Calculated properties

With ωB97X-D3(BJ), we obtain for the gas-phase ligand-exchange reaction TaH(CH3)3Cl + AlH3 → TaH2(CH3)3 + AlH2Cl a newly formed Ta–H bond distance in product 1 of 1.77 angstrom, a first-product Mayer bond order for the newly created Ta–H bond of 0.97, a first product's Hirshfeld charge on tantalum of 0.64 e, an interatomic distance R(Al-Cl) of the newly created bond in the second product of 2.10 angstrom, an Al–Cl Mayer bond order in the second product (new bond) of 1.18 and a q_Hirshfeld(Al) in product 2 of 0.52 e.